{"formula": "Fe3Ir", "sg": "P63/mmc, No. 194", "xc": "r²SCAN", "lattice constant a [Å]": 5.065, "lattice constant c [Å]": 3.974, "density [g/cm³]": 13.53, "mean distance to the nearest neighbour [Å]": 2.440, "mean distance from Ir to its 12 nearest neighbours [Å]": 2.520}
{"formula": "AlAsCsH", "sg": "P3m1, No. 156", "xc": "GGA-PBEsol", "computed band gap [eV]": 1.8}
{"formula": "O8Si2TiW", "sg": "Pmm2, No. 25", "case": "(2+2) SL", "xc": "HSE", "net moment [μB per atom]": 0.0}
{"formula": "B3C2ErGd", "sg": "Amm2, No. 38", "case": "(1+1) SL", "xc": "GGA-PBEsol", "spin polarisation near the Fermi level [%]": -67.63, "largest spin moment on one atom [μB]": 6.838}
{"formula": "H8SrY2", "sg": "P4/mmm, No. 123", "xc": "r²SCAN", "lattice constant a [Å]": 5.273, "lattice constant c [Å]": 5.829, "density [g/cm³]": 2.801, "mean distance to the nearest neighbour [Å]": 2.252, "mean distance from Y to its 8 nearest neighbours [Å]": 2.230}
{"formula": "AsPTe4Y6", "sg": "P2/m, No. 10", "case": "(1+1) SL", "xc": "DFT-LDA", "computed band gap [eV]": 0.0}
{"formula": "Ga2Se2Te", "sg": "I41md, No. 109", "xc": "BEEF-vdW", "onset of strong absorption (10 per μm) [eV]": 2.481, "reflectance at 589 nm [%]": 28.18, "refractive index at 589 nm": 3.254, "extinction coefficient at 589 nm": 0.163, "refractive index at 193 nm": 1.734, "extinction coefficient at 193 nm": 1.941}
{"formula": "B2CNiPtY", "sg": "Cmmm, No. 65", "case": "(2+2) SL", "xc": "GGA-PBEsol", "energy of formation [eV per atom]": -0.6}